Q: What does GGA-PBEsol give for NOScV (P4/mmm, #123) (constrained to the LuVNO lattice)?
A: The magnetization M is 0.0 μB per atom.

Task: estimate the r2SCAN meta-GGA result for CaAgZnSi2 (F222) (I-4m2 order).
Answer: density of states within about 0.4 eV of the Fermi energy 0.191 states/eV per atom

Q: What does GGA-PBEsol give for Bi2CdSn2 (I4/mmm, #139)?
A: The E_form is 0.1 eV atom⁻¹.

Q: What does HSE06 hybrid DFT give for BaBi2O6Zr (R3, #146)?
A: The calculated minimum direct band gap is 4.227 eV.

Task: estimate the r2SCAN meta-GGA result for BrCl5Cs2Si (I4mm, #107).
Answer: calculated bandgap energy 3.3 eV

Task: estimate the GFN1-xTB (tight binding) result for ordered Si0.75Ge0.25C (Amm2, #38) (12 GPa).
Answer: cell volume per atom 11 Å3/atom

Q: What does GGA-PBEsol give for L12 Cu3Pt (+3% strain applied along the [110] axis) (remark: doubtful)?
A: The ⟨vF⟩ is 5.295 10⁵ m/s.

Q: What does GGA-PBEsol give for K5AuO2Se (P4/mmm)?
A: The lowest optical-branch frequency at the BZ center (negative for an imaginary mode) is 56.55 cm^-1.

Q: What does MS2 give for Cd6S2SeTe3 (Cm, #8) (biaxial ε∥ = +2%, (001) plane)?
A: The average electron effective mass is 0.09 m0.

Q: What does r2SCAN meta-GGA give for CaF7Fe2Li (Imma, #74)?
A: The largest on-site spin moment is 3.710 μB.

Q: What does rev-vdW-DF2 give for HfPtO4 (Cmmm) (started as Cmmm)?
A: The cell volume per atom is 12 Å3/atom.

Q: What does DFT-LDA give for AlTiZn (P63/mmc, #194)?
A: The density of states within about 0.2 eV of the Fermi energy is 0.401 states/eV per atom.